Simulation summary

According to DFT (r2SCAN), cubic TiV2Rh (space group F-43m) has a density of states at the Fermi level of 0.60 per eV per atom.
According to r2SCAN+rVV10, orthorhombic Sr2MnGeSe5 (space group Cmc2_1) has a density of states at the Fermi level of 0.098 per eV per atom.